First-principles data

We ran rev-vdW-DF2//r2SCAN+rVV10 on (tert-butylimido)tris(dimethylamido)tantalum adsorbed on a full inhibitor layer of (dimethylamino)trimethylsilane (bound by SiMe3(NMe2) → SiC5H14N* + ½ H2; 1.9 per nm²), less one molecule per cell, on bare Ru(0001) slab (in-plane cell area 1.57 nm²) (remark: not checked against measurements) and found that its adsorption energy for molecular (undissociated) adsorption, negative if favourable is -1.75 eV. When benzotriazole adsorbed on amorphous HfO2 with 6.7×10¹⁴ OH/cm² (in-plane cell area 1.19 nm²) is calculated with ωB97M-V//r2SCAN+rVV10 (remark: not checked against measurements; one patch of a glass that a learned potential made), the adsorption energy for molecular (undissociated) adsorption, negative if favourable is -1.63 eV. When RuO4 adsorbed on a full inhibitor layer of acetic acid (bound by AcOH + OH* → C2H3O2* + H2O; 3.4 per nm²), less one molecule per cell, on amorphous SiO2 with 4.1×10¹⁴ OH/cm² (in-plane cell area 1.45 nm²) is calculated with optB88-vdW//r2SCAN+rVV10 (remark: not checked against measurements; one patch of a glass that a learned potential made; the slab has a lower form), the adsorption energy for molecular (undissociated) adsorption, negative if favourable is -0.56 eV. We ran r2SCAN+rVV10 on MoCl5 adsorbed on a full inhibitor layer of acetic acid (bound by AcOH → C2H3O2* + ½ H2; 7.4 per nm²), less one molecule per cell, on bare W(110) slab (in-plane cell area 1.48 nm²) (remark: not checked against measurements; the adsorbed precursor is ionized, so this holds only at about one per cell) and found that its adsorption energy for molecular (undissociated) adsorption, negative if favourable is -2.07 eV. When Mo(CO)6 adsorbed on a full inhibitor layer of trichloro(propyl)silane (bound by Si(nPr)Cl3 + H* → SiC3H7Cl2* + HCl; 2.6 per nm²), less one molecule per cell, on amorphous Si3N4, surface groups: 4.3 NH2/nm² + 4.3 NH/nm² (in-plane cell area 1.16 nm²) is calculated with optB88-vdW//r2SCAN+rVV10 (remark: not checked against measurements; one patch of a glass that a learned potential made; the slab has a lower form), the adsorption energy for molecular (undissociated) adsorption, negative if favourable is -0.67 eV. We ran rev-vdW-DF2//r2SCAN+rVV10 on RuO4 adsorbed on a full inhibitor layer of thiophene (bound by thiophene → C4H3S* + ½ H2; 3.9 per nm²) on TiN(100) (clean surface) (in-plane cell area 1.78 nm²) (remark: not checked against measurements; its electronic state is in doubt) and found that its adsorption energy for molecular (undissociated) adsorption, negative if favourable is -3.28 eV. When MoO2Cl2 adsorbed on bare Mo(110) slab (in-plane cell area 1.12 nm²) is calculated with RPBE//r2SCAN+rVV10 (remark: not checked against measurements; a structure isn't fully relaxed; the adsorbed molecule has a nearly broken bond), the adsorption energy for molecular (undissociated) adsorption, negative if favourable is -2.46 eV. We ran r2SCAN+rVV10 on MoOCl4 adsorbed on a full inhibitor layer of acetic acid (bound by AcOH + OH* → C2H3O2* + H2O; 5.4 per nm²), less one molecule per cell, on amorphous Al2O3 with 7.2×10¹⁴ OH/cm² (in-plane cell area 1.11 nm²) (remark: not checked against measurements; includes a rearrangement of the surface; one patch of a glass that a learned potential made; the reference layer relaxed to a lower form; the slab has a lower form) and found that its adsorption energy for molecular (undissociated) adsorption, negative if favourable is -0.90 eV. We ran r2SCAN+rVV10 on benzotriazole adsorbed on bare Cu(111) (0.88 nm² cell) and found that its adsorption energy for molecular (undissociated) adsorption, negative if favourable is -1.11 eV.